Calculated properties

According to an optimally tuned hybrid (PBE-based, with a spin-orbit correction), ordered Cs0.75Rb0.25Pb in Pmn2_1 has a calculated difference between the minimum direct gap and the fundamental gap with the optimally tuned hybrid functional of 0.17 eV.
According to DFT-r2SCAN, TiCr2H6 in I4/mmm has a crystal density of 4.19 g/cm³, an energy above the convex hull of competing phases of -6 meV atom⁻¹, a cohesive energy per atom of 3.05 eV/atom and a DOS at EF of 0.24 per eV per atom.
At the DFT-r2SCAN level, O4 Pt1 Rh2 in C2/m shows a maximum magnetic moment on an individual atom of 0.32 μ_B, a volume magnetization μ0M of 0.00 T, an absolute DOS spin polarization at EF of 0.0 % and a magnetic energy difference ΔE = E_other − EFM (lowest-energy other order) of -15 meV per magnetic atom.
According to DFT-r2SCAN, Mn5F12 in P-1 has a total magnetic moment per atom of 0.0 Bohr magnetons per atom.
At the r²SCAN+rVV10 level, CaMn2Cl6 in C2/m shows a total magnetic moment per atom of 0.0 Bohr magnetons per atom.
At the DFT-r2SCAN level, CuPt-type In0.5Ga0.5P shows a crystal density of 4.45 g/cm³, an energy above the convex hull of competing phases of 42 meV atom⁻¹ and a cohesive energy per atom of 3.41 eV/atom.
According to DFT-PBE, magnesium hexafluorostannate (MgSnF6) in R-3 has a crystal density of 3.57 g/cm³, an energy above the convex hull of competing phases of -100 meV atom⁻¹ and a cohesive energy per atom of 4.34 eV/atom.
At the r²SCAN0 level, RbTl2AlF6 in Fm-3m shows a mean atomic volume of 17 A^3/atom.
According to DFT-r2SCAN, Ac2 As1 H1 O2 in Imm2 has a crystal density of 7.77 g/cm³, an energy above the convex hull of competing phases of -21 meV atom⁻¹ and a cohesive energy per atom of 5.44 eV/atom.
At the DFT-r2SCAN level, Pt5 Se4 in P2_1/c shows a crystal density of 12.69 g/cm³, an energy above the convex hull of competing phases of -39 meV atom⁻¹, a cohesive energy per atom of 4.65 eV/atom and a DOS at EF of 0.31 per eV per atom. Experiment gives it a density of 12.79 g/cm³ (luberoite, measured specific gravity, synthetic).
According to r²SCAN+U, Tb2NiMnO6 in P21/c has a shear modulus G of 92.3 GPa and a Young's modulus (Y) of 239 GPa.
According to DFT-PBE, Li6CoAl3 in P4mm has an E_form of -0.2 eV/atom.
According to DFT-PBE, B1 Cr3 in I-4 has a crystal density of 6.90 g/cm³, an energy above the convex hull of competing phases of 60 meV atom⁻¹, a cohesive energy per atom of 4.88 eV/atom and a DOS at EF of 0.87 per eV per atom.
According to DFT-r2SCAN, ordered W0.5Mo0.5Si2 in Cccm has an E_form of -0.4 eV/atom.
At the DFT-r2SCAN level, Ca1 Eu3 Mg1 Te5 in R3m shows a mean atomic volume of 33 A^3/atom.
According to DFT-HSE06, Lu2 N2 S3 Sc2 in C2/m has a calculated VBM–CBM gap of 2.5 eV.